{"formula": "lithium manganese cobalt phosphide Li2MnCoP2", "sg": "P-4m2", "case": "-1% equibiaxial strain in (001)", "xc": "PBE", "ε_⊥ (normal to the (001) plane) [%]": 0.686}